Simulation summary

4H-carborundum (#186), substitutional aluminum impurity at the silicon site complexed with the carbon self-interstitial, lowest-energy configuration for each charge state
functional: DD-r²SCAN
remark: not checked against measurements
lowest principal value of the elastic dipole (positive if it expands the crystal) (charge -1, Fermi level at the valence band top): 13.0 eV
middle principal value of the elastic dipole (positive if it expands the crystal) (charge -1, Fermi level at the valence band top): 19.8 eV
highest principal value of the elastic dipole (positive if it expands the crystal) (charge -1, Fermi level at the valence band top): 30.5 eV

polar orthorhombic hafnium dioxide (#29), substitutional lanthanum impurity at the hafnium site complexed with a substitutional silicon impurity at the hafnium site, lowest-energy configuration for each charge state
functional: HSE06
remark: not checked against measurements
lowest principal value of the elastic dipole (positive if it expands the crystal) (charge -1, Fermi level at the valence band top): 16.7 eV
middle principal value of the elastic dipole (positive if it expands the crystal) (charge -1, Fermi level at the valence band top): 22.6 eV
highest principal value of the elastic dipole (positive if it expands the crystal) (charge -1, Fermi level at the valence band top): 27.0 eV

diamond cubic elemental silicon (#227), substitutional zinc dopant complexed with an iron interstitial defect, lowest-energy configuration for each charge state
functional: r2SCAN
lowest principal value of the elastic dipole (positive if it expands the crystal) (charge -1, Fermi level at the valence band top): 1.3 eV
middle principal value of the elastic dipole (positive if it expands the crystal) (charge -1, Fermi level at the valence band top): 1.3 eV
highest principal value of the elastic dipole (positive if it expands the crystal) (charge -1, Fermi level at the valence band top): 3.1 eV

hexagonal gallium mononitride, substitutional boron impurity at the gallium site complexed with the gallium vacancy, lowest-energy configuration for each charge state
functional: r2SCAN
remark: not checked against measurements
lowest principal value of the elastic dipole (positive if it expands the crystal) (charge -1, Fermi level at the valence band top): -17.1 eV
middle principal value of the elastic dipole (positive if it expands the crystal) (charge -1, Fermi level at the valence band top): -11.9 eV
highest principal value of the elastic dipole (positive if it expands the crystal) (charge -1, Fermi level at the valence band top): -10.3 eV